Simulation summary

When indium(001) [I4/mmm] on a Ta<sub>4</sub>N<sub>5</sub>(100) [I4/m] substrate, lattice match 3 is calculated with r2SCAN+rVV10, the interfacial work of separation is 1.55 J m-2, the shortest interatomic distance across the interface is 2.45 Å and the ΔΦ (film relative to the substrate) is 0.604 eV.